HfSbTe (space group Immm, orthorhombic), (100) facet, thickness t = 9.6 Å by AM05 => electronic DOS in a window of about ±0.2 eV centered on the Fermi energy 0.281 states/eV per atom